HSE06 gives orthorhombic Mg5S3Te2 in Immm, No. 71 a calculated band gap of 1.0 eV.